According to r²SCAN, the (001) surface of Ni3Al (Pmmn) (4.3 Å film) has an electronic density of states near the Fermi level (within about 0.2 eV) of 1.305 states/eV per atom.